Computed values

Cd2VO3(PO4) (space group P2_1)
functional: r²SCAN
ρ_calc: 4.82 g/cm³
ΔE vs. competing phases: -10 meV atom⁻¹
cohesive energy of the solid: 4.88 eV per atom

Gd2IrO5 (space group Pnma)
functional: r²SCAN
magnetic moment: 0.00 μB per atom

AuInMoS4 (space group P2_1)
functional: r2SCAN+rVV10
heat of formation: -0.63 eV per atom

Al2SnO5 (space group P-3m1)
functional: r2SCAN+rVV10
theoretical bandgap energy: 0.78 eV

Gd3Ni2Pb (space group Pnma)
functional: r²SCAN
ρ_calc: 8.92 g/cm³
ΔE vs. competing phases: 154 meV atom⁻¹
cohesive energy of the solid: 4.37 eV per atom
total density of states (TDOS) at E_F: 0.71 per eV per atom

Fe3Te(10-10) surface (space group P6_3/mmc)
functional: r²SCAN
specific surface energy: 0.39 J/m²

AcThFe4Ge4 (space group C2/m), double counting: fixed, bands: r2scan, kelvin: 600
functional: r2SCAN+DMFT at 600 K with a fixed double counting
minimum of the magnetic-ion character at the VBM and at the CBM (DMFT, 0 if gapless or if the gap is set by a wide band): 0.00 %

NiIrSn (space group P6_3/mmc)
functional: r²SCAN
heat of formation: -0.08 eV per atom

Co4Pt5Sb (space group P4/m)
functional: r²SCAN
ρ_calc: 15.41 g/cm³
ΔE vs. competing phases: 73 meV atom⁻¹
cohesive energy of the solid: 5.11 eV per atom
total density of states (TDOS) at E_F: 0.55 per eV per atom

Ti4CrMnInAl(112) surface (space group Pmm2)
functional: r²SCAN
specific surface energy: 1.83 J/m²

TlAgF4 (space group C2/c)
functional: r²SCAN
magnetic moment: 0.00 μB per atom

CoPd5Si3 (space group Amm2)
functional: r²SCAN
mean atomic volume: 13.7 Å³/atom

K7Ti7SbTe13 (space group R3)
functional: r²SCAN
heat of formation: -0.99 eV per atom

PtAu2MoO6 (space group C2/c), no spin
functional: r²SCAN
heat of formation: -0.95 eV per atom

Rh(BF4)F2 (space group I4/mcm)
functional: r²SCAN
mean atomic volume: 12.4 Å³/atom

Rb3SbTe4 (space group Pnma)
functional: r2SCAN+rVV10
shear elastic modulus: 7 GPa
tensile modulus: 17 GPa